CH₃N* → CH₃* + N* on the Mo/N-terminated β-Mo₂N(001) surface by r²SCAN+rVV10//rev-vdW-DF2 (remark: the same calculation in rev-vdW-DF2 missed its lab check) -> activation barrier from the adsorbed reactant 1.02 eV
the gas-phase ligand exchange Pt(CH3)3Cp + SiH2Cl2 → Pt(CH3)2CpCl + SiH2ClCH3 by r²SCAN-D4//ωB97X-D3(BJ) (remark: not checked against measurements) -> reaction enthalpy at 298 K 14.8 kJ/mol
a-HfO₂ with an OH site density of 6.7 sites/nm², reaction O-[C6H11]* + Ru(EtCp)2 → O-Ru(EtCp)* + [C6H11]EtCp (Ru(EtCp)2 = bis(ethylcyclopentadienyl)ruthenium) at a full inhibitor layer of 3-hexyne (bound by hexyne + H* → C6H11*; 2.5 per nm²), 1.19 nm² supercell by HSE06-D3(BJ)//r²SCAN+rVV10 (remark: not checked against measurements; an unconfirmed saddle; one patch of a glass that a learned potential made) -> transition-state energy (relative to the separated reactants) 3.30 eV, activation barrier (from the adsorbed state) 4.05 eV
C-doped SrTiO₃ perovskite (1 C replacing Ti per 8 f.u.), stress-free, space group P1, pseudocubic axes a ≤ b ≤ c, single domain at 0 K and fixed strain by DFT (LDA) (remark: the same calculation in r2SCAN+rVV10 missed its lab check; the cell is polar, so this may be a frozen ferroelectric's response; omits the quantum motion that keeps real SrTiO3 non-polar) -> lowest principal static permittivity 71.6, middle principal static permittivity 92.8, highest principal static permittivity 113
a-InGaZnO (In:Ga:Zn = 2:2:1), Zn atom (bonded to 4 O at 1.93 to 2.05 Å), quenched structure 5, no defects by r²SCAN with semicore states (remark: such values missed their lab check; a learned potential made the glass) -> quadrupole coupling C_Q of ⁶⁷Zn -12.3 MHz
CH₃CH₂C(O)CHCCHC* + O* → CH₃CHC(O)CHCCHC* + OH* step on the (0001) surface of Ru by rev-vdW-DF2 (remark: the barrier may be too low, as DFT didn't follow the whole path) -> C-H distance in the transition state (breaking bond) 1.61 Å, H-O distance in the transition state (forming bond) 1.09 Å, magnitude of the transition state's imaginary frequency (rigid slab) 326 cm-1, net Bader charge on the adsorbate in the transition state -1.88 e, zero-point correction to the forward barrier -0.12 eV
bixbyite In2O3 in Ia-3, Fe on In's site, charge +2, spin 3/2, on the In site with 6 O at a mean 2.18 Å, about S6 symmetry, nucleus: O with 1 Fe at 1.91 Å and 3 In at 2.25 to 2.33 Å, 1.91 Å from the atom with the most spin, mean of 6 alike by r²SCAN on HSE06 geometries -> quadrupole coupling eQVzz/h of ¹⁷O -5.86 MHz, net spin on the atom (in its Voronoi cell) 0.011 electrons
bare Cu(111), C atom (bonded to 3 H and N; one of 2 alike) of intact adsorbed HNMe2, coverage 1.14 per nm² by RPBE ΔSCF on r²SCAN+rVV10 geometries (remark: not checked against measurements) -> core-level C 1s binding-energy shift (relative to C bonded to 3 H and N in gaseous HNMe2, after adding the adsorbate-free surface's work function) -0.92 eV
H-containing amorphous SiOCN (11 at.% H, simulated as Si₄₀O₄₀N₁₈C₁₀H₁₄), reaction Si-N + NH3 → Si-NH2 + H-N of one molecule with one Si-N bond, averaged over 3 representative bonds by r²SCAN+rVV10 (remark: barely checked against measurements; the glass is a bond-switching model; probably about 0.2 eV too low, to judge by coupled cluster on molecules; at some sites the attacked bond doesn't fully break; at some sites a higher saddle may lie on the way) -> transition-state energy (relative to the free gas and the empty glass) 2.77 eV
clean Co(0001) vs. amorphous SiO₂ with 4.1 OH/nm², initial uptake of tricarbonyl(trimethylenemethane)ruthenium after the inhibitor ethanol (100 Pa; a full layer wherever it stays), P_prec = 10 Pa by transition-state theory on r²SCAN+rVV10 (no better than guessing on published processes) (remark: this method missed its lab check on sticking probabilities; first steps on ideal surfaces, not a film's selectivity; one patch of a glass that a learned potential made; the limits are for a further step that takes 1 s or no time; the reference surface relaxed to a lower form; the slab has a lower form; this approach missed its lab check on selectivity; uptake on Co(0001) is rough) -> lower limit of log10 of the uptake rate on Co(0001) over that on SiO2 (250 °C) -7.0, lower limit of log10 of the uptake rate on Co(0001) over that on SiO2 (350 °C) -5.8, upper limit of log10 of the uptake rate on Co(0001) over that on SiO2 (250 °C) -5.5, upper limit of log10 of the uptake rate on Co(0001) over that on SiO2 (350 °C) -2.5
adsorbate-free Al(111), Cl atom (bonded to Al of the surface) of adsorbed atomic Cl, surface coverage 0.91 nm⁻² by RPBE ΔSCF on r²SCAN+rVV10 geometries (remark: not checked against measurements) -> core-level Cl 2p3/2 binding-energy shift (relative to Cl bonded to H in gaseous HCl, after adding the adsorbate-free surface's work function) -5.27 eV
alpha-alumina in R-3c, Fe in an interstitial position, charge +1, spin 3/2, about Ci symmetry, nucleus: Al with 6 O at 1.84 to 1.97 Å, 3.68 Å from the atom with the most spin, mean of 2 alike by r²SCAN on HSE06 geometries (remark: the sign means little, as η is near 1) -> quadrupole coupling eQVzz/h of ²⁷Al -2.25 MHz